{"formula": "the reactant complex of the gas-phase reaction Al(CH3)3 + Si(NH2)(OSiH3)3 → Al(NHSi(OSiH3)3)(CH3)2 + CH4", "case": "singlet; second reactant: a molecular model of an amino group on oxide; surface modeled: silicon oxynitride", "xc": "r2SCAN-D4//ωB97X-D3(BJ)", "remark": "not checked against measurements", "298 K enthalpy referenced to the isolated reactants [kJ mol⁻¹]": -90.3}